DFT results

crystal, system, theory, remark, result
interstitial hydrogen in amorphous indium gallium zinc oxide (In:Ga:Zn = 1:3:6), "154-atom sample no. 2, Fermi level at the conduction band minimum, against ½H2", DD-PBE0, a learned potential made the glass; not checked against measurements, min. E_f over sites (charge state +1) -0.43 eV; formation energy at the most stable site in charge state -1 (hydride only at charge -1) -0.07 eV; minimum formation energy across sites in the -1 charge state (O–H configuration with two electrons trapped nearby) -0.52 eV
interstitial H in amorphous InGaZnO4 of low density (4.75 g/cm³), "168-atom sample no. 1, Fermi level at the conduction band minimum, against ½H2", HSE, a learned potential made the glass; not checked against measurements, min. E_f over sites (charge state +1) -0.69 eV; formation energy at the most stable site in charge state -1 (hydride only at charge -1) 0.19 eV
interstitial hydrogen in amorphous indium gallium zinc oxide (In:Ga:Zn = 1:4:1), "174-atom sample no. 5, Fermi level at the conduction band minimum, against ½H2", DD-PBE0, a learned potential made the glass; not checked against measurements, min. E_f over sites (charge state +1) -0.48 eV; formation energy at the most stable site in charge state -1 (hydride only at charge -1) -0.11 eV; minimum formation energy across sites in the -1 charge state (O–H configuration with two electrons trapped nearby) -0.27 eV
interstitial H in amorphous In-Ga-Zn oxide (In:Ga:Zn = 3:1:2), "168-atom sample no. 6, Fermi level at the conduction band minimum, against ½H2", r²SCAN, a learned potential made the glass; not checked against measurements; includes a lasting rearrangement of the glass, minimum formation energy across sites in the -1 charge state (O–H configuration with two electrons trapped nearby) 1.09 eV
interstitial hydrogen in amorphous indium gallium zinc oxide (In:Ga:Zn = 2:1:1), "171-atom sample no. 5, Fermi level at the conduction band minimum, against ½H2", HSE06 (relaxed in HSE06), a learned potential made the glass; not checked against measurements, min. E_f over sites (charge state +1) -1.41 eV; formation energy at the most stable site in charge state -1 (hydride only at charge -1) 0.86 eV
interstitial hydrogen in amorphous indium gallium zinc oxide (In:Ga:Zn = 1:2:1), "171-atom sample no. 3, Fermi level at the conduction band minimum, against ½H2", DD-PBE0, a learned potential made the glass; not checked against measurements; includes a lasting rearrangement of the glass, minimum formation energy across sites in the -1 charge state (O–H configuration with two electrons trapped nearby) 0.04 eV